We ran hybrid DFT (HSE06) on hexagonal actinium phosphide in P6$_{3}$/mmc and found that its cell volume per atom is 31 A^3/atom.